Computed values

Compound, Space group, Case, Functional, Remark, Result
monoclinic zirconium(IV) oxide, -, "Al_Zr-Si_Zr complex, in the q = -1 charge state", r²SCAN, such values missed their lab check, "initial-state O 1s binding-energy shift from the perfect crystal (one atom 2.9 Å from the defect's centre, the lower in value of 2 sorts there) -0.38 eV; initial-state O 1s binding-energy shift from the perfect crystal (one atom 2.9 Å from the defect's centre, the higher in value of 2 sorts there) 0.15 eV; initial-state O 1s binding-energy shift from the perfect crystal (one atom 3.4 Å from the defect's centre) -0.68 eV; initial-state O 1s binding-energy shift from the perfect crystal (one atom 3.5 Å from the defect's centre) -0.25 eV; initial-state O 1s binding-energy shift from the perfect crystal (one atom 3.9 Å from the defect's centre) -0.83 eV; initial-state O 1s binding-energy shift from the perfect crystal (one atom 4.5 Å from the defect's centre) -0.80 eV"
cubic yttrium sesquioxide, "Ia-3, No. 206", "Si_Y-V_O complex, charge state +3, at the Y site coordinated by 6 O at 2.25–2.33 Å", r²SCAN, such values missed their lab check, initial-state O 1s binding-energy shift from the perfect crystal (one atom 1.5 Å from the defect's centre) 1.51 eV; initial-state O 1s binding-energy shift from the perfect crystal (one atom 1.7 Å from the defect's centre) 1.53 eV; initial-state O 1s binding-energy shift from the perfect crystal (one atom 1.9 Å from the defect's centre) 1.67 eV; initial-state O 1s binding-energy shift from the perfect crystal (one atom 2.9 Å from the defect's centre) 1.56 eV; initial-state O 1s binding-energy shift from the perfect crystal (one atom 3.3 Å from the defect's centre) 1.04 eV; initial-state O 1s binding-energy shift from the perfect crystal (one atom 3.4 Å from the defect's centre) 0.11 eV